Calculated properties

binary-encounter-Bethe (BEB) theory on G0W0 levels//ωB97X-D3(BJ) run on gaseous GaF3(thf), name: trifluoro(tetrahydrofuran)gallium (remark: this method missed its lab check) finished: peak value of the total electron ionisation cross-section Q_ion = 17.4 Å²
binary-encounter-Bethe (BEB) theory on Hartree-Fock orbitals with an ωB97M-V threshold run on gaseous P(NEt2)2(OH), name: bis(diethylamino)(hydroxy)phosphine (remark: this method missed its lab check) finished: peak value of the total electron ionisation cross-section Q_ion = 30.4 Å²
binary-encounter-Bethe (BEB) theory on G0W0 levels//ωB97X-D3(BJ) run on gaseous Ti(SH), name: (sulfanyl)titanium (remark: not checked against measurements) finished: peak value of the total electron ionisation cross-section Q_ion = 10.0 Å², incident electron energy at maximum ionization cross section = 58 eV
binary-encounter-Bethe (BEB) theory on G0W0 levels//ωB97X-D3(BJ) run on gaseous Rh(allyl)(CO), name: (allyl)(carbonyl)rhodium (remark: not checked against measurements) finished: peak value of the total electron ionisation cross-section Q_ion = 18.9 Å², incident electron energy at maximum ionization cross section = 75 eV